## α-cristobalite SiO2(101) slab bearing 4.9 single silanols (≡Si-OH) per square nanometer of surface, band of the O-H stretch of weakly hydrogen-bonded OH bonded to Si (one mode per cell) at the reacting site before the step O-Hf(C5H5)(OH)2* + H2O → O-Hf(OH)3* + CpH (earlier: HfCp(NMe2)3 binds at O-H and loses NMe2 as HNMe2, then H2O replaces the grafted group's NMe2 with OH, releasing HNMe2 (twice)), 1.6 nm² cell
DFT (PBEsol) results
average length of the stretching bonds: 0.986 Å